Computed values

Formula & Symmetry & Case & Theory & Remark & Result \\
\hline
Li4CuNBr2 & Immm & (100) surface, 7.3 Å film & r2SCAN & - & surface formation energy 0.8 J/m2 \\
triclinic In7As6Sb & P1, no. 1 & Sn_As (site 5 of 6), substitution level 1/12 & HSE06 & - & theoretical gap between the highest occupied and lowest unoccupied levels 0.000 eV \\
ScHOSe & P21/m & - & B3PW91 & - & theoretical bandgap 2.7 eV \\
monoclinic Ba2BiSbO6 & C2/m, no. 12 & (010) surface, 12.0 Å slab & BEEF-vdW & - & ionization energy 5.4 eV \\
trigonal PdCuSn2 & P-3m1, no. 164 & (11-20) surface, 8.2 Å slab & PBEsol & - & surface formation energy 1.1 J/m2 \\
tetragonal Pd2CuIn & P4/mmm, no. 123 & B_i^{0}, 32-atom host supercell & r2SCAN & - & near-Fermi-level density of states (DOS, window half-width ≈ 0.4 eV) 0.290 states/eV per atom \\
tetragonal K2PtBr4 & P4/mmm, no. 123 & Se_Br, substitution level 1/16 & PBEsol & - & total spin moment ms of the cell 1 μB \\
tetragonal In2Ga2BAs5 & I-4m2, no. 119 & (100) surface, 4.0 Å slab & r2SCAN+D3(BJ) & - & surface formation energy 0.6 J/m2 \\
monoclinic Pt2Ni5 & C2/m, no. 12 & - & PBEsol & - & unit-cell parameter a 8.017 Å; b lattice parameter 3.653 Å; cell parameter along the c axis 5.729 Å; mass density 13.69 g cm⁻³; mean nearest-neighbour distance 2.478 Å; β angle of the conventional unit cell 98.67 ° \\
Ti2Fe3As2 & R3m & - & vdW-DF2 & - & GH 75.59 GPa; E_VRH 194.4 GPa; elastic modulus C11 259.6 GPa; elastic modulus C12 99.45 GPa \\
monoclinic La3Au2Si4 & C2/m, no. 12 & - & r2SCAN & - & atomic volume 23 Å3/atom \\
monoclinic Pt2Pd8Bi & C2/m, no. 12 & (100) surface, 13.8 Å slab & HSE06 & - & theoretical bandgap 0.0 eV \\
cubic MgHfNiZn & F-43m, no. 216 & (110) surface, 11.1 Å slab & PBEsol & - & near-Fermi-level density of states (DOS, window half-width ≈ 0.2 eV) 0.608 states/eV per atom \\
hexagonal TiCoSi & P-62m, no. 189 & Ta_Ti, substitution level 1/9 & HSE06 & doubtful: it includes the strain energy of another functional's geometry & energy of substitution 0.5 eV \\
orthorhombic Zn2HfO4 & Imma, no. 74 & - & r2SCAN & - & unit-cell parameter a 5.987 Å; b lattice parameter 6.267 Å; cell parameter along the c axis 8.744 Å \\
hexagonal YAgIn & P-62m, no. 189 & - & PBEsol & - & theoretical bandgap 0.0 eV \\
tetragonal Ba2Ag6As5 & I4/mmm, no. 139 & Va_Ba^{0}, 26-atom supercell, referenced to the pure elements & PET-MAD-S 1.6 (machine-learned potential) & - & E_f 4.0 eV \\
stannite Cu2ZnSiTe4 & I-42m, no. 121 & Sb_Cu, substitution level 1/8 & PBEsol & - & theoretical gap between the highest occupied and lowest unoccupied levels 0.000 eV \\
RuNiCu2 & R3m & - & PBEsol & - & formation energy per atom 0.1 eV atom⁻¹ \\
β-MgMoO4 & C2/m & Ni substituting for Mo (site 2 of 2), 1 in 4 & HSE06 & - & energy of substitution 9.9 eV \\
tetragonal MgPt4PdSb & P4/mmm, no. 123 & Va_Pt^{0}, 28-atom supercell, referenced to the pure elements & PBEsol & - & E_f 1.5 eV \\
triclinic Cd7Se3Te4 & P1, no. 1 & Sb_Te (site 2 of 4), substitution level 1/8 & r2SCAN & - & unit-cell parameter a 4.452 Å; b lattice parameter 7.798 Å; cell parameter along the c axis 13.65 Å; doped-site bond distance d_avg, averaged over the 4 nearest neighbours 2.772 Å; ΔV_atom/V_atom -0.268 % \\
orthorhombic Gd2B3C2 & Cmmm, no. 65 & (010) surface, 13.6 Å slab & r2SCAN & - & near-Fermi-level density of states (DOS, window half-width ≈ 0.2 eV) 0.297 states/eV per atom; spin polarization P close to the Fermi level -13.80 %; maximum local spin moment 7.117 μB \\
B19 TiAu martensite & - & (100) surface, 9.2 Å slab & EAM (force field) & - & surface formation energy 1.0 J/m2 \\
Ir3Rh3Pt & R-3 & - & r2SCAN+SOC & - & near-Fermi-level density of states (DOS, window half-width ≈ 0.4 eV) 1.124 states/eV per atom \\
Sn2HfF8 & - & sheet & HSE06 & - & unit-cell parameter a 7.526 Å; b lattice parameter 9.780 Å; separation of the outermost nuclei along the surface normal 3.053 Å \\
rhombohedral LaFAt2 & R3m, no. 160 & sheet, N = 4 layers & LDA & doubtful: the result may have an error that comes from the set-up or the analysis & ionization energy 5.9 eV \\
orthorhombic TiSe5 & Cmcm, no. 63 & Te_Se (3-fold site), 5% Te substitution & r2SCAN+D3(BJ) & - & unit-cell parameter a 3.581 Å; b lattice parameter 13.54 Å; cell parameter along the c axis 12.13 Å; doped-site bond distance d_avg, averaged over the 3 nearest neighbours 2.709 Å; ΔV_atom/V_atom 1.453 % \\
rhombohedral Fe2TlSnO6 & R3, no. 146 & Co_Fe (site 2 of 2), substitution level 1/8 & r2SCAN & - & unit-cell parameter a 5.358 Å; cell parameter along the c axis 14.15 Å; doped-site bond distance d_avg, averaged over the 6 nearest neighbours 2.131 Å; ΔV_atom/V_atom -0.392 % \\
orthorhombic SnGe2Se2Te & Cmc21, no. 36 & - & PET-OMat-S (machine-learned potential) & - & formation energy per atom -0.2 eV atom⁻¹ \\
KAg3Te2 & C2/m & (110) surface, 8.6 Å film & HSE06 & - & theoretical direct gap Eg,dir 1.601 eV \\
hexagonal Ti2Ta & P6/mmm, no. 191 & (10-11) surface, 11.3 Å slab & PET-MAD-S 1.6 (machine-learned potential) & doubtful: the cells may differ in a second way, such as a distortion that only some of them made, so their differences needn't come from the stated change & surface formation energy 2.3 J/m2 \\